Calculated properties

With vdW-DF2, we obtain for NH adsorbed on bare Co(0001) (coverage 1.19 per nm², intact) a shortest bond from adsorbate N to surface Co of 1.91 Å.
Calculations on NO/Si-terminated CoSi₂(111) with an Co precoverage of 2.7 nm⁻² (A = 1.12 nm²) with rev-vdW-DF2 (remark: the program warned about an electronic state) yield a shortest bond from adsorbate N to surface Co of 1.64 Å and a N-O bond length within the adsorbate of 1.17 Å.
Calculations on HN(CH₃)₂ adsorbed on the Co/Si termination of CoSi(100) with rev-vdW-DF2 yield a shortest bond from adsorbate N to surface Co of 2.05 Å and a C-N bond length within the adsorbate of 1.48 Å.